Computed values

When a (110)-oriented surface of TiAu₃Zn₂ in P4/mmm, tetragonal (6.5 Å film) is calculated with HSE06 (remark: doubtful: it includes the strain energy of another functional's geometry), the surface energy is 1.07 J/m².
We ran r2SCAN+D3(BJ)-ATM on a (010)-oriented surface of ordered Sc₀.₂In₀.₈N in Cm, monoclinic (3.5 Å film) and found that its surface energy is 1.47 J/m².